Formula  Space group  Method  Result
Ag1 Au2 Pd4  C2/m  r²SCAN  V/N 16.0 Å³/atom
Hf2 S2 Se4 Ti1  P-3m1  HSE06  theoretical Eg 0.49 eV